First-principles data

Compound	Symmetry	Case	Method	Result
tetragonal NaNi2Se2	I4/mmm	double counting: fixed, kelvin: 600	PBEsol+DMFT at 600 K with a fixed double counting, paramagnetic	paramagnet's gap by DMFT 0.0 eV; mass enhancement by DMFT 1.8; electronic heat capacity coefficient γ by DMFT, per formula unit 22.6 mJ/(mol K²); paramagnet's largest lasting local moment along one axis by DMFT 0.3 μB; largest instantaneous local moment along one axis by DMFT 1.06 μB
orthorhombic VMnP	Pnma	double counting: fixed, kelvin: 600	PBEsol+DMFT at 600 K with a fixed double counting, paramagnetic	paramagnet's gap by DMFT 0.0 eV; mass enhancement by DMFT 2.6; electronic heat capacity coefficient γ by DMFT, per formula unit 34.2 mJ/(mol K²); paramagnet's largest lasting local moment along one axis by DMFT 1.2 μB; largest instantaneous local moment along one axis by DMFT 2.23 μB
HfNi4P2	P42/mnm	-	PBEsol+DMFT at 600 K with a fixed double counting, paramagnetic	paramagnet's gap by DMFT 0.0 eV; mass enhancement by DMFT 1.3; electronic heat capacity coefficient γ by DMFT, per formula unit 18.2 mJ/(mol K²); largest instantaneous local moment along one axis by DMFT 0.99 μB; paramagnet's largest lasting local moment along one axis by DMFT 0.1 μB
tetragonal CsMg2Mn2As3	P4mm	double counting: following, kelvin: 600	PBEsol+DMFT at 600 K, paramagnetic	paramagnet's gap by DMFT 1.0 eV; paramagnet's largest lasting local moment along one axis by DMFT 4.7 μB; largest instantaneous local moment along one axis by DMFT 4.70 μB
NaCuPd2O4	P42/mmc	double counting: following, kelvin: 600	PBEsol+DMFT at 600 K, paramagnetic	paramagnet's gap by DMFT 0.0 eV; mass enhancement by DMFT 2.0; electronic heat capacity coefficient γ by DMFT, per formula unit 7.8 mJ/(mol K²); paramagnet's largest lasting local moment along one axis by DMFT 0.3 μB; largest instantaneous local moment along one axis by DMFT 1.03 μB
L12 TiCo3	Pm-3m	double counting: fixed, kelvin: 600	PBEsol+DMFT at 600 K with a fixed double counting, paramagnetic	paramagnet's gap by DMFT 0.0 eV; mass enhancement by DMFT 1.6; electronic heat capacity coefficient γ by DMFT, per formula unit 23.1 mJ/(mol K²); paramagnet's largest lasting local moment along one axis by DMFT 0.3 μB; largest instantaneous local moment along one axis by DMFT 1.48 μB
orthorhombic MnRhAs	Pnma	double counting: fixed, kelvin: 600	PBEsol+DMFT at 600 K with a fixed double counting, paramagnetic	paramagnet's gap by DMFT 0.0 eV; paramagnet's largest lasting local moment along one axis by DMFT 3.6 μB; largest instantaneous local moment along one axis by DMFT 3.73 μB
orthorhombic Mn3Sb2As	Cmcm	double counting: fixed, kelvin: 600	PBEsol+DMFT at 600 K with a fixed double counting, paramagnetic	paramagnet's gap by DMFT 0.0 eV; paramagnet's largest lasting local moment along one axis by DMFT 3.4 μB; largest instantaneous local moment along one axis by DMFT 3.56 μB
tetragonal TiFe4As2	P4_2/mnm	double counting: fixed, kelvin: 600	PBEsol+DMFT at 600 K with a fixed double counting, paramagnetic	paramagnet's gap by DMFT 0.0 eV; mass enhancement by DMFT 2.8; electronic heat capacity coefficient γ by DMFT, per formula unit 100.4 mJ/(mol K²); paramagnet's largest lasting local moment along one axis by DMFT 1.3 μB; largest instantaneous local moment along one axis by DMFT 2.10 μB
tetragonal Fe7As	I4/mmm	double counting: fixed, kelvin: 1200	PBEsol+DMFT at 1200 K with a fixed double counting, paramagnetic	paramagnet's gap by DMFT 0.0 eV; paramagnet's largest lasting local moment along one axis by DMFT 2.4 μB; largest instantaneous local moment along one axis by DMFT 2.68 μB
tetragonal Ca2CuNiN2	P4_2/mnm	double counting: following, kelvin: 600	PBEsol+DMFT at 600 K, paramagnetic	paramagnet's gap by DMFT 0.3 eV; paramagnet's largest lasting local moment along one axis by DMFT 0.8 μB; largest instantaneous local moment along one axis by DMFT 1.07 μB
tetragonal Li5La2Ni2N4	I4/mmm	double counting: following, kelvin: 600	PBEsol+DMFT at 600 K, paramagnetic	paramagnet's gap by DMFT 0.0 eV; mass enhancement by DMFT 1.8; electronic heat capacity coefficient γ by DMFT, per formula unit 35.5 mJ/(mol K²); paramagnet's largest lasting local moment along one axis by DMFT 0.4 μB; largest instantaneous local moment along one axis by DMFT 1.00 μB
tetragonal Sr7Mn2O11	I4/mmm	double counting: following, kelvin: 600	PBEsol+DMFT at 600 K, paramagnetic	paramagnet's gap by DMFT 1.1 eV; paramagnet's largest lasting local moment along one axis by DMFT 2.9 μB; largest instantaneous local moment along one axis by DMFT 3.12 μB
orthorhombic Co3Ni4Sn	Fmmm	double counting: fixed, kelvin: 600	PBEsol+DMFT at 600 K with a fixed double counting, paramagnetic	paramagnet's gap by DMFT 0.0 eV; mass enhancement by DMFT 2.8; electronic heat capacity coefficient γ by DMFT, per formula unit 155.6 mJ/(mol K²); paramagnet's largest lasting local moment along one axis by DMFT 1.4 μB; largest instantaneous local moment along one axis by DMFT 1.80 μB
monoclinic sodium ferrate(V)	C2/c	double counting: following, kelvin: 600	PBEsol+DMFT at 600 K, paramagnetic	paramagnet's gap by DMFT 1.8 eV; paramagnet's largest lasting local moment along one axis by DMFT 2.9 μB; largest instantaneous local moment along one axis by DMFT 3.20 μB
rhombohedral ScTiO3	R3c	double counting: following, kelvin: 600	PBEsol+DMFT at 600 K, paramagnetic	paramagnet's gap by DMFT 0.0 eV; mass enhancement by DMFT 3.1; electronic heat capacity coefficient γ by DMFT, per formula unit 38.2 mJ/(mol K²); paramagnet's largest lasting local moment along one axis by DMFT 0.8 μB; largest instantaneous local moment along one axis by DMFT 1.33 μB